Computed values

amorphous InGaZnO_x (In/Ga/Zn molar ratio 2/1/1), H on metal at interstitial H (charge -1); LAK on r²SCAN geometries (remark: such values missed their lab check, which had only other elements; a learned potential made the glass; some sites aren't minima in HSE06; some sites include a lasting rearrangement of the glass; most sites probably have a lower form); ²H nuclear quadrupole coupling constant C_Q (mean absolute value, 32 sites): 0.061 MHz; smallest absolute ²H quadrupole coupling constant C_Q among 32 sites: 0.032 MHz; largest absolute ²H quadrupole coupling constant C_Q among 32 sites: 0.087 MHz; ²H NQCC (C_Q) magnitude scatter (1σ, N = 32 sites): 0.015 MHz; magnitude of the ²H quadrupole coupling constant C_Q (e²qQ/h), mean of 4 sites bonded to 1 In: 0.059 MHz; magnitude of the ²H quadrupole coupling constant C_Q (e²qQ/h), mean of 7 sites bonded to 2 In: 0.063 MHz
fluorinated monoclinic ZrO2(-111), with 18.0 F per nm², ligand transfer F* + Si(CH3)3(NMe2) → NMe2* + SiF(CH3)3, which hands NMe2 to a top Zr atom (originally bonded to 5 F and 3 O), 1.33 nm² cell; r²SCAN+rVV10 (remark: this method missed its lab check on barriers; a lower path may exist; the starting site has a lower form; the surface is metastable, as it has a lower form); activation energy from the adsorbed state: 1.16 eV; transition-state energy relative to the separated reactants: 0.53 eV; backward barrier from the adsorbed product state: 0.83 eV; Ea,overall (largest rise from any state to a later one, incl. desorption): 1.16 eV
monoclinic HfO2 (P21/c), Si on Hf's site next to Zr on Hf's site, charge +1, spin 1/2, about C1 symmetry, nucleus: Zr with 7 O at 2.01 to 2.52 Å, part of the defect, 4.1 Å from the atom with the most spin; r²SCAN on HSE06 geometries (remark: the isotropic part is numerically unsure by about 3 MHz; the isotropic part lacks core polarization; in a test radical the isotropic part was over 25% off the all-electron value); isotropic ⁹¹Zr HFCC: 0.40 MHz
a parallel bilayer of WSi2N4 in AbBcBbA AbBcBbA stacking, at +2% biaxial strain, sites lettered from the bottom, anions in capitals; rev-vdW-DF2 (remark: not checked against measurements); total energy relative to AbBcBbA BcCaCcB stacking: 65.04 meV per unit cell; d_int (distance between the layers' facing atomic planes): 3.530 Å
O-covered Au(111) at a coverage of 13.7 O atoms/nm², starting from the clean surface, reaction O(g) → O(surface), simulation cell with a 0.87 nm² cross-section parallel to the surface; rev-vdW-DF2//r²SCAN+rVV10 (remark: r2SCAN+rVV10 missed its lab check; a rebuilt layer, which a real surface needn't reach); ΔEr averaged over coverage from 0 to this value: -3.21 eV
the aqueous cleavage of the Si-O bond of Si(OSiH3)2(CH3)-OSiH3 (a cluster model of a low-k organosilicate) by H2F3⁻, 3 further explicit waters, etchant at 1 mol/L, associative path; ωB97M-V/SMD//B3LYP-D4 (remark: this method missed its lab check); Eel(adduct intermediate) − Eel(separated reactants): -23.9 kJ/mol
amorphous gallium zinc oxide with an atomic Ga:Zn ratio of 1:1, O atom (bonded to 2 Ga and 1 Zn; 2.93 Å from the defect) at interstitial H (charge -1; as a hydroxyl; nearest metals Zn at 2.4 Å, Ga at 2.5 Å, Ga at 2.6 Å, Zn at 2.6 Å and Ga at 2.9 Å); HSE06 on r²SCAN geometries (remark: such values missed their lab check; a learned potential made the glass; metals trap two of the electrons); oxygen-17 quadrupolar coupling C_Q: 5.04 MHz
cubic Y2O3, complex of interstitial O and a Zr-on-Y substitution (O_i–Zr_Y), charge 0, spin 1/2, on the Y site with 6 O at a mean 2.28 Å, about C1 symmetry, nucleus: O with 1 Zr at 2.15 Å and 3 Y at 2.22 to 2.34 Å, 2.51 Å from the atom with the most spin; HSE (remark: this charge is never the stable one); integrated p spin density inside the atomic PAW sphere: 0.016 electrons
CHOH adsorbed on Rh(211) precovered with 1.7 (Cp) per nm², 1.78 nm² cell; rev-vdW-DF2 (remark: the search may have missed a lower arrangement of the layer); smallest bond length between C of the adsorbate and Rh of the surface: 2.04 Å; C–H bond distance in the adsorbate: 1.11 Å; C–O bond distance in the adsorbate: 1.36 Å; O–H bond distance in the adsorbate: 1.00 Å
amorphous indium zinc oxide with an atomic In:Zn ratio of 2:1, O atom (bonded to 2 In and 2 Zn; 2.76 Å from the defect) at an O vacancy holding two H (charge 0; as two H on metals; the missing O was bonded to 1 In and 2 Zn; nearest metals Zn at 2.0 Å, In at 2.1 Å, Zn at 2.3 Å, In at 3.4 Å and In at 3.4 Å); LAK on r²SCAN geometries (remark: such values missed their lab check; a learned potential made the glass); oxygen-17 quadrupolar coupling C_Q: 2.32 MHz
In-doped layered hexagonal GaN (16.7% of cation sites, layers held flat), film constrained in plane to the (0001) net of the wurtzite phase, equibiaxial strain 0%, alloy modeled by one Ga40In8N48 SQS; r²SCAN+rVV10 (remark: the same calculation in HSE06 missed its lab check); computed E_gap (counting any defect levels): 1.98 eV
B4 ZnO, complex of a vacant Zn site and an Al-on-Zn substitution (Va_Zn–Al_Zn), charge -1, C1 symmetry, local vibrational mode: the 3rd highest of 7 found about its light atoms; r²SCAN (remark: its lab check passed, but had no case like this; the defect has a further local mode, which wasn't calculated); harmonic vibrational wavenumber: 672 1/cm
C2H4 on substrate-free monolayer h-BN, molecularly adsorbed at 0.74 per nm²; r²SCAN+rVV10; distortion energy of the surface on adsorption: 0.00 eV; adsorbate preparation energy: 0.00 eV; ΔE_int of the deformed adsorbate and slab: -0.19 eV; nonlocal vdW term of the adsorption energy: -0.12 eV; ΔZPE_ads: 0.02 eV; maximum harmonic frequency of the adsorbate: 3216 1/cm
the reaction SiICH3* → SiCH3* + I* on Si/Ti-terminated C54-TiSi2(131) (axes a < b < c); RPBE//rev-vdW-DF2; barrier height from the adsorbed reactant to the transition state: 0.07 eV
Cl at the Σ11 symmetric tilt grain boundary of bcc W with boundary plane (113) and tilt axis [1-10], solute coverage of one atom per 1.00 nm²; r²SCAN (remark: not checked against measurements); surface segregation energy from a substitutional site in bulk W, solute left at its as-cleaved site (negative if bound): -7.93 eV
4H-SiC (P63mc), complex of a P-on-Si substitution and a Mg-on-Si substitution (P_Si–Mg_Si), 4H polytype, charge 0, spin 1/2, on the quasi-cubic site of Si and the quasi-cubic site of Si, about C1 symmetry, nucleus: Si with 4 C at 1.85 to 1.91 Å, 1.85 Å from the atom with the most spin; r²SCAN on HSE06 geometries; Voronoi spin population of the atom: 0.001 electrons
NH3(ads) on Mo(321) with an initial acetylacetonate coverage of 1.8 per nm², 1.67 nm² cell, acac: acetylacetonate; optB88-vdW//rev-vdW-DF2 (remark: the same calculation in rev-vdW-DF2 missed its lab check on clean surfaces; the layer has a lower arrangement that the search missed); energy of adsorption (negative = exothermic): -1.18 eV
4 layers of GaS stacked AbbA CaaC AccA CaaC (anion sites in capitals), stacking notation starts at the bottom, capitals mark anions; r²SCAN+rVV10 (remark: not checked against measurements); computed E_gap: 2.07 eV
the reaction Mo(N(CH3)2)4* + H* → Mo(N(CH3)2)3* + HN(CH3)2* on Mo/Si-terminated tetragonal MoSi2(110); r²SCAN+rVV10//rev-vdW-DF2 (remark: this method puts whole depositions too far uphill); ΔE_rxn (species adsorbed separately): -0.86 eV
Ir growth on Ir(211) by thermal ALD with sequential exposures to Ir(hexafluoroacetylacetonate)(CO)2 and O2, doses: 10 Pa for 2 s then 100 Pa for 10 s, with 5 s purges, hfac: hexafluoroacetylacetonate; a mean-field microkinetic model on rev-vdW-DF2 (worse than guessing on published processes) (remark: this model missed its lab check; every site acts as a step edge in the model; the precursor already loosens a ligand as it lands; the model has no sink for the precursor's carbon, so any that stays limits growth; crowding rests on a rough rule; no growth of Ir, with solid IrO2 favoured; that may be false, as this functional puts deposition too far uphill; not yet steady); net growth per cycle (GPC) of Ir at 100 °C: -0.012 atoms/nm²
anatase TiO2(001) with a terminal hydroxyl coverage of 4.7 OH/nm², reaction O-H* + Zr(NMe2)4 → O-Zr(NMe2)3* + HNMe2 (first ligand exchange), cell cross-section 1.28 nm² parallel to the surface; ωB97M-V//r²SCAN+rVV10 (remark: r2SCAN+rVV10 missed its lab check on barriers; no saddle was found; other bonds change too); Ea,overall incl. desorption (largest energy increase from any state to a later one): 0.98 eV
clean In2O3(111) (bixbyite, space group Ia-3), surface In atom (bonded to 5 O, and to N of the adsorbate; 0.9 Å below the adsorbate-free surface's top heavy atom) beside intact adsorbed aniline, surface coverage 0.56 nm⁻²; HSE06 ΔSCF on r²SCAN+rVV10 geometries (remark: its calibration, in a metal, may not carry over); EB(In 3d5/2) (adsorbate-free surface E_vac = 0, calibrated to one experimental line): 449.24 eV
Co at the coincidence interface of Cu(111) with Mo(110), one solute atom per 1.11 nm², matched at 10:8 surface cells, rotated by 5.3°, Mo strained by 0.3% and -1.7%; r²SCAN (remark: this method missed its lab check; an idealized interface, with no sites tried inside the Mo; the conductor would break within itself first); free-surface minus interface segregation energy per solute atom (Rice-Wang, negative = embrittling), with the solute on the Mo fracture surface: 0.40 eV; ΔW_sep (solute on the Mo fracture surface): 0.06 J/m^2
Ta2AlC (P63/mmc), Sb migration by the vacancy mechanism, on Al's site, paired with a vacancy of Al; RPBE on r²SCAN geometries (remark: not checked against measurements; activation energies built on it missed their lab check); activation energy for migration within the (001) plane: 0.70 eV; energy of the highest solute–vacancy exchange transition state above the lowest-energy solute–vacancy pair: 0.51 eV